compound & space group & case & method & remark & absolute Seebeck coefficient S(T = 900 K) at doping level N = 1e+18 cm⁻³ [μV K⁻¹] & absolute Seebeck coefficient S(T = 900 K) at doping level N = 1e+19 cm⁻³ [μV K⁻¹] & absolute Seebeck coefficient S(T = 900 K) at doping level N = 1e+20 cm⁻³ [μV K⁻¹] & absolute Seebeck coefficient S(T = 900 K) at doping level N = 1e+21 cm⁻³ [μV K⁻¹] \\
\hline
Ba3Ag2S4 & C2/m & electrons & HSE06 with spin–orbit coupling & - & -593 & -398 & -221 & -78 \\
B20 RuGe & P213 & electrons & r2SCAN with spin–orbit coupling & The undoped crystal's own electrons and holes change the coefficient by 10 μV/K or more up to 10²⁰ per cm³ at 300 K, up to 10²¹ at 600 K and up to 10²¹ at 900 K, and the second set's often at heavier doping and lower temperature too. Those values hang on the gap, and on giving electrons and holes the same relaxation time. HSE06 gives these bands a gap of 0.52 eV & -12 & -13 & -22 & -93 \\
monoclinic SnHgCu$_2$Se$_2$S$_2$ & No. 5 & p-type carriers & r2SCAN with spin–orbit coupling & The undoped crystal's own electrons and holes change the coefficient by 10 μV/K or more up to 10¹⁹ per cm³ at 300 K, up to 10²⁰ at 600 K and up to 10²⁰ at 900 K, and the second set's often at heavier doping and lower temperature too. Those values, of which some even have their sign reversed, hang on the gap, and on giving electrons and holes the same relaxation time. r2SCAN can close a real gap. HSE06 gives these bands a gap of 0.49 eV & -45 & -24 & 154 & 155 \\
cubic lutetium rhodium carbide (LuRh$_3$C) & No. 221 & electrons in the conduction band & r2SCAN with spin–orbit coupling & The undoped crystal's own electrons and holes change the coefficient by 10 μV/K or more up to 10²¹ per cm³ at 300 K, up to 10²¹ at 600 K and up to 10²¹ at 900 K, and the second set's often at heavier doping and lower temperature too. Those values, of which some even have their sign reversed, hang on the overlap, and on giving electrons and holes the same relaxation time. r2SCAN can close a real gap. HSE06 gives these bands no gap & 14 & 13 & 7 & -36 \\